Simulation summary

When FeO4 (I-42m) (at 6 GPa) is calculated with optB88-vdW, the calculated smallest direct gap is 0.666 eV.
When Na$_3$LiH$_4$S$_4$ (P1) is calculated with DD-PBE0, the calculated smallest direct gap is 6.130 eV.